{"compound": "methylated a-SiO₂ slab modeling SiOCH, bearing 2.8 Si-CH₃ groups and 1.4 OH groups per nm²", "system": "reaction O-H* + MoO2Br2 → O-MoO2Br* + HBr, in-plane cell area 1.45 nm², pressure of the gas 10 Pa", "method": "transition-state theory on HSE06-D3(BJ)//r2SCAN+rVV10", "remark": "r2SCAN+rVV10 missed its lab check on sticking probabilities; one patch of a glass that a learned potential made; the slab may have a lower form", "Arrhenius activation energy of the reaction from the adsorbed state (250 °C) [eV]": 0.85, "log10 of the rate constant of the reaction from the adsorbed state in s⁻¹ (250 °C)": 4.1, "log10 of the reverse rate constant in s⁻¹ (250 °C)": 6.3, "log10 of the reaction probability per collision (250 °C)": -5.3}
{"compound": "diamond cubic Si", "space_group": "Fd-3m", "system": "interstitial V, charge +2, 3 unpaired electrons, no free-carrier scattering, 1e20 defects/cm³", "method": "PBEsol (partly with r2SCAN force constants) + T-matrix and Boltzmann transport", "remark": "the same calculation in r2SCAN missed its lab check on dopants that give free carriers; leaves out scattering by the defect's spin or reorientation", "reduction of the lattice thermal conductivity at 300 K [%]": 36, "added thermal resistivity at 300 K [m K/kW]": 4.2}
{"compound": "peroxide-type STH defect (q = +2) in a-InGaZnO₄ (low density, 5.53 g cm⁻³)", "system": "on atoms within a few Å of an O site at the top of the valence band, originally bonded to Ga at 2.00 Å, Zn at 2.06 Å, In at 2.08 Å, In at 2.16 Å, Fermi level at the conduction band minimum, against the perfect film", "method": "HSE", "remark": "a learned potential made the glass; not checked against measurements, and a related check on crystals missed; one site in one model; includes a lasting rearrangement of the glass", "formation energy (charge +2) [eV]": 3.76}
{"compound": "bare monoclinic HfO2(-111)", "system": "surface O atom (bonded to 2 Hf, and to Al of the adsorbate; level with the adsorbate-free surface's top heavy atom) beside intact adsorbed AlMe2Cl, coverage 0.76 per nm²", "method": "r2SCAN on r2SCAN+rVV10 geometries", "Bader charge of O (ground state) [e]": -1.45, "Bader charge of O (with the core hole, counting its charge) [e]": -0.85}
{"compound": "Σ3 asymmetric tilt GB in fcc Rh, (775̄) plane of one grain facing (1̄ 1̄ 11) of the other, tilt axis [11̄0]", "method": "r²SCAN", "radius of the largest interstitial hole, to the nearest nucleus [Å]": 2.05}
{"compound": "(2×2)-O_hcp/Ru(0001) at θ_O = 0.25", "system": "Si atom (in SiH; bonded to H, and to O and 3 Ru of the surface; one of 2 alike) of reacted Si2H6 (split into 2 × SiH2 (on O and Ru) and 2 × H (on Ru)), 0.99 nm⁻² coverage", "method": "r2SCAN on r2SCAN+rVV10 geometries", "remark": "other products may be lower", "Bader charge of Si (ground state) [e]": 2.17, "Bader charge of Si (with the core hole, counting its charge) [e]": 1.25, "adsorbate's gain of Bader electrons with the core hole (which overstates the charge transfer)": 1.62}